When the (101) surface of PtCu6 (No. 139) (d_slab = 8.0 Å) is calculated with HISS (remark: doubtful: it includes the strain energy of another functional's geometry), the γ_surf is 1.7 J m-2. When the (100) surface of La2Sc2Bi2P (No. 139) (d_slab = 9.7 Å) is calculated with DFT-PBEsol, the γ_surf is 0.8 J m-2. When the (11-20) surface of GaAlAsSb (R3m) (6.3 Å film) is calculated with DFT (LDA) (remark: doubtful: it includes the strain energy of another functional's geometry), the γ_surf is 0.7 J m-2. We ran DFT-PBEsol on the (100) surface of ZrSbSe (No. 71) (d_slab = 7.5 Å) and found that its γ_surf is 1.2 J m-2. We ran HSEsol on the (100) surface of Zr3CoBi (P21/m) (13.5 Å film) (remark: doubtful: it includes the strain energy of another functional's geometry) and found that its γ_surf is 1.2 J m-2. When the (11-20) surface of NaLi2LaP2 (No. 164) (d_slab = 4.3 Å) is calculated with DFT-HSE06, the γ_surf is 0.7 J m-2. We ran DFT-r2SCAN on the (100) surface of PdIn (No. 12) (d_slab = 6.6 Å) and found that its γ_surf is 1.4 J m-2. We ran MACE-MPA-0 (machine-learned potential) on the (010) surface of Pb6Se5 (No. 12) (d_slab = 12.6 Å) and found that its γ_surf is 0.3 J m-2.